First-principles data

## Co1 Ga3 Pt4 Y2 in P-4m2
r2SCAN results
orbital-resolved DOS at E$_{F}$ for Y 4d (eV⁻¹ per Y atom): 0.57
orbital-resolved DOS at E$_{F}$ for Co 3d (eV⁻¹ per Co atom): 0.84
orbital-resolved DOS at E$_{F}$ for Pt 5d (eV⁻¹ per Pt atom): 0.21
orbital-resolved DOS at E$_{F}$ for Ga 4s (eV⁻¹ per Ga atom): 0.037
orbital-resolved DOS at E$_{F}$ for Ga 4p (eV⁻¹ per Ga atom): 0.38

## Cu3 Fe1 in P-6m2
r2SCAN results
reflectance at a wavelength of 450 nm: 57 %
reflectance at a wavelength of 550 nm: 59 %
reflectance at a wavelength of 633 nm: 62 %
reflectance at a wavelength of 650 nm: 63 %

## Cl6 Rb1 U1 in R-3m
r2SCAN+U results
electron density-of-states effective mass: 11 m₀
effective DOS N$_{c}$ (T = 300 K): 9.5e+20 per cm³
energy separation to the next conduction band of the same spin: 0.00 eV
hole effective mass m$_{h}$*: 44 m₀
density of states effective mass of holes: 15 m₀
effective density of states in the valence band at 300 K: 1.5e+21 per cm³

## CsInP2O7 in P21/c
r2SCAN results
P–O nearest-neighbor distance: 1.50 Å
In–O nearest-neighbor distance: 2.12 Å
Cs–O nearest-neighbor distance: 3.01 Å

## Cd2 Hg1 Mg1 S4 in I-42m
r2SCAN+rVV10 shifted to the HSE06 gap results
long-wavelength limit of the optical refractive index n$_{∞}$: 2.31
ε$_{∞}$: 5.33
refractive index at a wavelength of 589 nm: 2.52
Δn (long-wavelength limit): 0.008
double refraction for 589 nm light: 0.001
photon energy at which the direct absorption coefficient reaches 1 μm⁻¹: 2.25 eV

## Sc6 Si2 Sn1 in Immm
r2SCAN results
Si–Si nearest-neighbor distance: 2.37 Å
Sc–Si nearest-neighbor distance: 2.67 Å
Sc–Sn nearest-neighbor distance: 3.00 Å

## Ba3 Bi2 Sb4 in C2/m
r2SCAN+rVV10 results
plasma energy: 2.53 eV
rms electron group velocity at E$_{F}$: 7.26 ×10⁵ m/s
ρ$_{0λ}$ product: 59.5 ×10⁻¹⁶ Ω m²
ω$_{p}$,min: 1.17 eV
max. plasma freq.: 3.03 eV
ρλ along the most favorable axis: 42.0 ×10⁻¹⁶ Ω m²

## BaIn in Pmma
r2SCAN results
interband imaginary permittivity ε″ at 0.5 eV: 15
interband imaginary permittivity ε″ at 0.75 eV: 20
interband imaginary permittivity ε″ at 1 eV: 25
interband imaginary permittivity ε″ at 1.25 eV: 25
interband imaginary permittivity ε″ at 1.5 eV: 17
interband imaginary permittivity ε″ at 2 eV: 20